Computed values

[RPBE on r2SCAN geometries] additional hafnium atom in the amorphous W50Si20N30 matrix, largest interstitial voids as initial sites, relaxed, arithmetic mean over sites (remark: not checked against measurements; a learned potential made the glass; the glass settled further at some sites): solution energy with bulk hafnium as the reference state = -1.41 eV
[HSE06] m-zirconium(IV) oxide, Be-on-Zr substitution, charge -1, spin 1/2, about C1 symmetry, nucleus: Zr with 7 O at 2.04 to 2.27 Å, 2.27 Å from the atom with the most spin (remark: this charge is never the stable one): quadrupolar coupling constant of ⁹¹Zr = -25.4 MHz, η_EFG = 0.20, Voronoi spin population of the atom = -0.006 electrons, s-orbital spin population in the atom's PAW sphere = -0.001 electrons, p-projected spin magnetization within the atom's PAW sphere = -0.001 electrons, d-projected spin magnetization within the atom's PAW sphere = -0.004 electrons
[rev-vdW-DF2] hydroxylated (0001) surface of α-Al2O3 with a bridging OH coverage of 15.3 per nm², ordered monolayer of the aminosilane C15H33NSi (O-H* + R-SiMe2(NMe2) → O-SiMe2R* + HNMe2, R = undec-10-enyl), coverage 3.41 molecules nm⁻², 2 per surface cell: number of gauche dihedrals in the tail chains = 0 per cell, mean count of surface attachment bonds = 1 per molecule, average Si(molecule)–O(surface) bond distance = 1.68 angstrom
[ωB97X-D3(BJ)] product complex of the gas-phase silylation Mo(CH2CHCH2)Cp(CO)2 + SiH2Cl2 → Mo(SiHCl2)Cp(CO)2 + CH3CHCH2, spin-zero state: Mo-C bond length (bond that breaks during the reaction) = 2.31 angstrom, Mayer bond order (MBO) of the Mo–C bond cleaved during the reaction = 1.32, H-Si bond length (bond that breaks during the reaction) = 5.25 angstrom, Mayer bond order (MBO) of the H–Si bond cleaved during the reaction = 0.00, Mo-Si internuclear distance for the bond formed in going from reactants to products = 2.49 angstrom, Mayer bond index of the Mo-Si bond that the reaction creates = 0.86
[r²SCAN] Mg in P63/mmc, (0001) surface, 15.4 Å slab, relaxed in the 1×1 cell, cut between atomic planes 2.57 Å apart: work function = 3.82 eV; vs observed: Mg (hcp, P63/mmc): work function = 3.86 eV ((0001) face)
[r2SCAN + harmonic transition-state theory] Ge dangling bond back-bonded to three Ge atoms near the Al2O3/Ge(001) interface, 0.6 Å into the Ge from interface 2, the lower (001) face of Ge against Al2O3, total charge -1, reaction: Ge-H + H in a bond of the channel → bare Ge + H2 (remark: one path at one site in one model; the bonds that change differ from those named; only H's modes are counted; no tunnelling; not checked against measurements): forward H/D kinetic isotope effect at 125 °C = 2.9, forward H/D kinetic isotope effect at 400 °C = 2.0
[r²SCAN] Y diffusion in bulk hcp Ru (remark: this method missed its lab check): Y_Ru–V_Ru pair migration barrier = 2.34 eV
[r²SCAN] an O vacancy near the interface of amorphous HfO2 on amorphous SiO2 (model 2), 1.0 Å into the amorphous HfO2 from interface 1 (remark: one site in one model; shallow levels aren't counted; a lower structure may be missing): energetically favored charge state with the Fermi level at the top of the valence band of amorphous HfO2 = 2 e, stable defect charge for the Fermi level at the bottom of the conduction band of amorphous HfO2 = 0.00 e